With PET-OMAD-S (machine-learned potential), we obtain for a neutral platinum antisite on the gallium site (5-fold site) in tetragonal Ga3Cu4PtY2 [No. 115] (30-atom host supercell, chemical potentials taken from the elemental phases) a formation energy E_f of -0.03 eV.
Calculations on a neutral Sn vacancy in SnGeSi4N8 [I-4] (56-atom cell, from the pure elements) with PBEsol yield a formation energy E_f of 7.77 eV.